crystal & symmetry & system & functional & remark & result \\
\hline
zinc-blende beryllium sulfide & - & bismuth-on-beryllium substitution, 1 of 16 replaced & WC & doubtful: the moment doesn't fit the electron count, so bands are partly filled on this k-mesh & cell spin magnetic moment 0.897 μB; maximum site-projected spin moment 0.171 μB \\
YInO$_{3}$ (yttrium indium oxide) & P6$_{3}$cm, no. 185 & molybdenum-on-indium substitution, 1 of 6 replaced & DFT-r2SCAN & - & cell spin magnetic moment 1 μB \\
ilmenite cadmium metastannate & R$\bar{3}$, no. 148 & neutral cadmium on the tin site, simulation box of 40 atoms & r2SCAN+D3(BJ) & - & cell spin magnetic moment 2 μB; maximum site-projected spin moment 0.264 μB \\
CN5H4Cl & Cc & Te substituting for Cl, 1 in 4 & DFT-r2SCAN & - & cell spin magnetic moment 1 μB; maximum site-projected spin moment 0.277 μB \\
gamma-H$_{4}$IN & - & tellurium-on-iodine substitution, 1 of 8 replaced & optB86b-vdW & - & cell spin magnetic moment 1.001 μB; maximum site-projected spin moment 0.405 μB \\
hexagonal perovskite Ba$_{5}$O$_{15}$Ta$_{4}$ & - & iridium-on-tantalum substitution (3-fold site), 1 of 4 replaced & DFT (LDA) & - & cell spin magnetic moment 2 μB; maximum site-projected spin moment 0.970 μB \\
AlCsF$_{6}$Hg & P312, no. 149 & neutral interstitial hydrogen, simulation box of 27 atoms & rVV10 & - & cell spin magnetic moment 0.984 μB; maximum site-projected spin moment 0.428 μB \\
Ba4Bi2S & C2/m & neutral S vacancy, 28-atom cell & DFT-r2SCAN & doubtful: the moment doesn't fit the electron count, so bands are partly filled on this k-mesh & cell spin magnetic moment 1.64 μB; maximum site-projected spin moment 0.060 μB \\
ordered AlAs$_{0.5}$Sb$_{0.5}$ & P3m1, no. 156 & neutral vacant antimony site (site 1 of 2), simulation box of 32 atoms & r2SCAN+D3(BJ)-ATM & doubtful & cell spin magnetic moment 0.902 μB \\
HfSn2PtS8 & P3m1 & Br substituting for S (site 6 of 8), 1 in 24 & rVV10 & doubtful: the moment doesn't fit the electron count, so bands are partly filled on this k-mesh & cell spin magnetic moment 0.579 μB; maximum site-projected spin moment 0.060 μB \\
CdPb$_{3}$SeTe$_{3}$ & Pmmm, no. 47 & neutral vacant lead site (site 2 of 2), simulation box of 32 atoms & B1WC & - & cell spin magnetic moment 2 μB; maximum site-projected spin moment 0.158 μB \\
Al$_{6}$As$_{3}$GaP$_{4}$ & R3m, no. 160 & neutral vacant arsenic site (site 1 of 3), simulation box of 42 atoms & DFT-PBEsol & doubtful: the moment doesn't fit the electron count, so bands are partly filled on this k-mesh & cell spin magnetic moment 0.752 μB; maximum site-projected spin moment 0.092 μB \\
LaInO$_{3}$ (lanthanum indate) & P6$_{3}$/mmc, no. 194 & barium-on-lanthanum substitution, 1 of 6 replaced & DFT-HSE06 & - & cell spin magnetic moment 1 μB; maximum site-projected spin moment 0.115 μB \\
O$_{4}$TiV & Pmc2$_{1}$, no. 26 & bismuth-on-vanadium substitution, 1 of 4 replaced & r2SCAN+rVV10 & - & cell spin magnetic moment 2 μB; maximum site-projected spin moment 0.680 μB \\
H$_{6}$Na$_{2}$O$_{6}$Pt & P$\bar{3}$, no. 147 & strontium-on-sodium substitution, Sr doping level: 25% & LMBJ & - & cell spin magnetic moment 1 μB; maximum site-projected spin moment 0.641 μB \\
Mo$_{2}$Se$_{2}$Te$_{4}$W & P$\bar{6}$m2, no. 187 & antimony-on-tungsten substitution, 1 of 4 replaced & r2SCAN+rVV10 & doubtful & cell spin magnetic moment 0.125 μB; maximum site-projected spin moment 0.030 μB \\
alpha′-gallium(III) sulfide & Cc, no. 9 & lead-on-gallium substitution (site 2 of 2), 1 of 12 replaced & DFT (LDA) & - & cell spin magnetic moment 0.995 μB; maximum site-projected spin moment 0.311 μB \\
cubic calcium fluoride & - & oxygen-on-fluorine substitution, O doping level: 6.25% & DFT-r2SCAN & - & cell spin magnetic moment 1 μB; maximum site-projected spin moment 0.882 μB \\
Ag$_{2}$SO$_{3}$ (silver sulfite) & P2$_{1}$/c, no. 14 & gallium-on-sulfur substitution, 1 of 8 replaced & DFT-PBEsol & doubtful: the moment doesn't fit the electron count, so bands are partly filled on this k-mesh & cell spin magnetic moment 0.553 μB; maximum site-projected spin moment 0.110 μB \\
BaO$_{8}$V$_{3}$ & P2$_{1}$/m, no. 11 & strontium-on-barium substitution, 1 of 4 replaced & r2SCAN+rVV10 & - & cell spin magnetic moment 4 μB; maximum site-projected spin moment 0.708 μB \\
scheelite-type barium molybdate & - & gallium-on-molybdenum substitution, Ga doping level: 25% & DFT-r2SCAN & - & cell spin magnetic moment 3 μB; maximum site-projected spin moment 0.661 μB \\
AlBa$_{2}$O$_{6}$Ru & R$\bar{3}$m, no. 166 & neutral ruthenium on the aluminum site (site 1 of 2), simulation box of 40 atoms & r2SCAN+D3(BJ) & not the ground state; doubtful: the moment doesn't fit the electron count, so bands are partly filled on this k-mesh & cell spin magnetic moment 12.78 μB; maximum site-projected spin moment 1.700 μB \\
Si7Ge2Sn5 & Cm & neutral Si vacancy (site 1 of 7), 42-atom cell & DFT-r2SCAN & doubtful & cell spin magnetic moment 0.488 μB; maximum site-projected spin moment 0.070 μB \\
sphalerite (zinc sulfide) & - & cobalt-on-zinc substitution, Co doping level: 12.5% & DFT-r2SCAN & - & cell spin magnetic moment 3 μB; maximum site-projected spin moment 2.434 μB \\
HfPt$_{2}$Se$_{8}$Sn & P2/m, no. 10 & vanadium-on-hafnium substitution, 1 of 4 replaced & r2SCAN+rVV10 & doubtful: the moment doesn't fit the electron count, so bands are partly filled on this k-mesh & cell spin magnetic moment 1.25 μB; maximum site-projected spin moment 1.819 μB \\
CdCs$_{2}$F$_{6}$Ni & Fm$\bar{3}$m, no. 225 & neutral vacant fluorine site, simulation box of 30 atoms & DFT-PBEsol & not the ground state & cell spin magnetic moment 5 μB; maximum site-projected spin moment 1.636 μB \\
Al$_{3}$NP$_{2}$ & P3m1, no. 156 & neutral vacant phosphorus site (site 1 of 4), simulation box of 48 atoms & DFT-PBEsol & doubtful: the moment doesn't fit the electron count, so bands are partly filled on this k-mesh & cell spin magnetic moment 0.500 μB; maximum site-projected spin moment 0.015 μB \\
O$_{4}$SbV & I4$_{1}$md, no. 109 & neutral vacant vanadium site, simulation box of 24 atoms & AK13 & - & cell spin magnetic moment 3 μB; maximum site-projected spin moment 1.173 μB \\
AgC4N3 & Ima2 & Hg substituting for Ag, 1 in 4 & DFT (LDA) & doubtful & cell spin magnetic moment 0.313 μB; maximum site-projected spin moment 0.163 μB \\
Ta2O5 & Cmmm & Cr substituting for Ta, 1 in 8 & r2SCAN+rVV10 & - & cell spin magnetic moment 1 μB; maximum site-projected spin moment 0.944 μB \\
GaInN$_{7}$Sc$_{5}$ & R3m, no. 160 & titanium-on-scandium substitution (site 3 of 5), Ti doping level: 20% & DFT-r2SCAN & doubtful & cell spin magnetic moment 0.156 μB; maximum site-projected spin moment 0.101 μB \\
Pt$_{3}$S$_{7}$SeSn & Cm, no. 8 & gold-on-platinum substitution (site 3 of 3), Au doping level: 16.7% & DFT (LDA) & doubtful & cell spin magnetic moment 0.384 μB; maximum site-projected spin moment 0.081 μB \\